DFT results

With r2SCAN+rVV10, we obtain for the (0 1 0) surface plane of TlI-type SnS (Sn-terminated, with S beneath, from the bulk band edges) an electron affinity of 3.91 eV. In the lab, SnS (Pnma) shows an electron affinity of 3.65 eV (single crystal, 300 K, XPS and IPES).
Calculations on a Sr atom occupying a Zr lattice site adjacent to an Al atom occupying a Zr lattice site ($\mathrm{Sr_{Zr}}$–$\mathrm{Al_{Zr}}$) in baddeleyite (ZrO$_2$) with HSE06 yield a metastable transition level above valence band (-2/-3) of 1.86 eV and a metastable transition level below conduction band (-2/-3) of 3.35 eV.